- ThIrPdPt (Pmmm): r2SCAN energy of formation -0.9 eV/atom
- Cs2HgPb (P6_3/mmc): r²SCAN+rVV10 volume 44 Å³/atom